Simulation summary

Within DFT (PBEsol), Cr2HF [P-4m2] (remark: not the ground state) is found to have a density of states within about 0.2 eV of the Fermi energy of 1.250 states/eV per atom, a Fermi velocity averaged over the Fermi surface of 1.442 10⁵ m/s, a spin polarization near the Fermi level of 68.36 % and a largest local spin magnetic moment μ_spin of 1.928 μB.
D03-ordered triiron aluminide was studied in DFT (PBE), where its minimum optical phonon frequency ω_min at the Γ point (imaginary modes negative) equals 203.2 cm^-1.
Within DFT (PBE), Cr1 Ge3 Pr1 [P6₃/mmc, no. 194] is found to have a formation enthalpy of -0.4 eV per atom.
Cd5 Mg1 S3 Te3 [Pm, no. 6] (+3.6% biaxial strain parallel to (001), zero out-of-plane strain) was studied in DFT (PBE), where its calculated minimum direct band gap equals 0.531 eV.
Al1 Ca1 Hg1 Li1 [F-43m, no. 216] was studied in DFT (PBE), where its density of states within about 0.2 eV of the Fermi energy equals 0.199 states/eV per atom and its Fermi velocity averaged over the Fermi surface equals 5.030 10⁵ m/s.
Within r2SCAN meta-GGA, Cu1 Ge1 In1 Se4 [I-4, no. 82] (+2% biaxial strain parallel to (001), zero out-of-plane strain) is found to have a strain energy of 4.293 meV atom⁻¹ and an average of the two in-plane principal stresses (tension taken as positive) of 1.394 GPa.
Ga1 In1 O3 [R3c, no. 161] was studied in HSE06@PBE, where its calculated minimum direct band gap equals 3.406 eV. Experimentally, Ga1 In1 O3 (β-Ga2O3 type, C2/m) has a band gap of 3.3 eV (approximate).
Within DFT (PBE), Ti2CN [R-3m] (+2.4% uniaxial strain along [1-100]) is found to have an average volume per atom of 10 Å³ per atom.
Ag5 Au1 Sn2 [Amm2, no. 38] was studied in DFT (PBEsol), where its formation enthalpy equals -0.1 eV per atom.
Within DFT (PBE), Co1 Ni9 Pt2 [P4/mmm, no. 123] is found to have a formation enthalpy of 0.0 eV per atom.
InGaAl2AsP2Sb [Pm] (+0.75% shear strain between [001] and [010]) was studied in HSE06@PBE, where its calculated minimum direct band gap equals 0.941 eV.
Within PBE+U, Cr4 K1 Ni3 O12 [Im-3, no. 204] is found to have a largest local spin magnetic moment μ_spin of 2.700 μB.